MgCa2F6 [P-31m]
functional: r²SCAN
electron effective mass m*: 0.57 m0

SrCaSe₆ [P4̄]
functional: LDA
electron effective mass m*: 0.35 m0

Be₂Cd₂STe₃ [Pmm2]
functional: HISS
electron effective mass m*: 0.25 m0

KCuAgBiCl₆ [R3]
functional: TM
remark: doubtful: it relaxed to a cell whose proportions differ from the given one's by over 8%
electron effective mass m*: 0.79 m0